Relaxed structures from a DFT study of a free-standing 1.86 nm thick (0001) film of Ti (P63/mmc); 8 atomic layers

They can include metastable forms, forms that only their symmetry keeps from distorting, and reference structures, such as a clean host or a free molecule. Many lattices were held, and may come from another functional.

A film (8 Ti atoms), relaxed in PBEsol:
8
Lattice="2.9357 0 0 1.4679 2.5424 0 0 0 31.2" pbc="T T F"
Ti 2.936 1.695 7.754
Ti 1.468 0.847 9.87
Ti 2.936 1.695 12.202
Ti 1.468 0.847 14.46
Ti 2.936 1.695 16.74
Ti 1.468 0.847 18.998
Ti 2.936 1.695 21.33
Ti 1.468 0.847 23.446

A film (8 Ti atoms), relaxed in r2SCAN:
8
Lattice="2.9357 0 0 1.4679 2.5424 0 0 0 31.2" pbc="T T F"
Ti 2.936 1.695 7.619
Ti 1.468 0.847 9.777
Ti 2.936 1.695 12.159
Ti 1.468 0.847 14.44
Ti 2.936 1.695 16.76
Ti 1.468 0.847 19.041
Ti 2.936 1.695 21.423
Ti 1.468 0.847 23.581

A film (8 Ti atoms, net moment 2.3 μB), relaxed in r2SCAN:
8
Lattice="2.9357 0 0 1.4679 2.5424 0 0 0 31.2" pbc="T T F"
Ti 2.936 1.695 7.533
Ti 1.468 0.847 9.735
Ti 2.936 1.695 12.141
Ti 1.468 0.847 14.436
Ti 2.936 1.695 16.764
Ti 1.468 0.847 19.059
Ti 2.936 1.695 21.465
Ti 1.468 0.847 23.667
